When an ordered monolayer of the alkyne C8H6 (R-C≡CH → RCC* + ½ H2, R = phenyl) on pristine Al(111) (3.63 molecules per nm², 1 per cell) is calculated with BEEF-vdW on rev-vdW-DF2 geometries (remark: this kind of calculation missed its lab check; such changes were mostly too negative; a thicker slab binds a little more weakly), the change in work function on coating is -0.95 eV. We ran rev-vdW-DF2 on an ordered monolayer of the phosphonic acid C2H7O3P (R-PO(OH)2 → RPO3H* + H*, R = ethyl, H* on a surface anion) on bare rutile TiO₂(110) (2.61 molecules per nm², 1 per cell) (remark: this kind of calculation missed its lab check; sensitive to the slab's thickness; such changes were mostly too negative) and found that its change in work function on coating (the step in the vacuum level, with no band bending) is -1.46 eV. We ran optB88-vdW on rev-vdW-DF2 geometries on an ordered monolayer of the alcohol C8H18O (R-OH → RO* + H*, R = octyl, H* on a surface anion) on bare rutile SnO₂(110) (4.66 molecules per nm², 2 per cell) (remark: this kind of calculation missed its lab check; sensitive to the slab's thickness; such changes were mostly too negative; protons moved, so the layer isn't quite the equation's product) and found that its change in work function on coating (the step in the vacuum level, with no band bending) is -2.01 eV. We ran BEEF-vdW on rev-vdW-DF2 geometries on an ordered monolayer of the alkyne C12H5F17 (R-C≡CH → RCC* + ½ H2, R = 1H,1H,2H,2H-perfluorodecyl) on pristine (100) face of TiN (2.8 molecules per nm², 1 per cell) (remark: this kind of calculation missed its lab check; such changes were mostly too negative) and found that its change in work function on coating is 1.61 eV. When an ordered monolayer of the alkyne C10H18 (R-C≡CH → RCC* + ½ H2, R = octyl) on pristine Rh(111) (4.02 molecules per nm², 1 per cell) is calculated with r²SCAN+rVV10 on rev-vdW-DF2 geometries (remark: this kind of calculation missed its lab check; such changes were mostly too negative), the change in work function on coating is -1.45 eV. We ran rev-vdW-DF2 on an ordered monolayer of the carboxylic acid C13H26O2 (R-COOH → RCOO* + H*, R = dodecyl, H* on a surface anion) on uncovered β-Ga₂O₃ (010) surface (1.46 molecules per nm², 1 per cell) (remark: this kind of calculation missed its lab check; such changes were mostly too negative) and found that its change in work function on coating (the step in the vacuum level, with no band bending) is -1.23 eV. When an ordered monolayer of the carboxylic acid C5H10O2 (R-COOH → RCOO* + ½ H2, R = butyl) on clean Ta-terminated θ-TaN(0001) (3.84 molecules per nm², 2 per cell) is calculated with rev-vdW-DF2 (remark: this kind of calculation missed its lab check; such changes were mostly too negative; a carboxylate has bent over, and binds through its carbon too), the change in work function on coating is -2.26 eV. We ran optB88-vdW on rev-vdW-DF2 geometries on an ordered monolayer of the carboxylic acid C12H24O3 (R-COOH → RCOO* + ½ H2, R = 11-hydroxyundecyl) on bare Ag(111) (3.97 molecules per nm², 2 per cell) (remark: this kind of calculation missed its lab check; such changes were mostly too negative; noisy by about 0.05 eV) and found that its change in work function on coating is -0.47 eV. We ran optB88-vdW on rev-vdW-DF2 geometries on an ordered monolayer of the phosphonic acid C10H6F17O3P (R-PO(OH)2 → RPO3H* + H*, R = 1H,1H,2H,2H-perfluorodecyl, H* on a surface anion) on pristine (10-10) face of GaN (2.03 molecules per nm², 1 per cell) (remark: this kind of calculation missed its lab check; such changes were mostly too negative; protons moved, so the layer isn't quite the equation's product) and found that its change in work function on coating (the step in the vacuum level, with no band bending) is 0.61 eV. We ran BEEF-vdW on rev-vdW-DF2 geometries on an ordered monolayer of the sulfonic acid C8H18O3S (R-SO3H → RSO3* + ½ H2, R = octyl) on pristine Pt(111) (3.75 molecules per nm², 1 per cell) (remark: this kind of calculation missed its lab check; such changes were mostly too negative) and found that its change in work function on coating is -0.07 eV.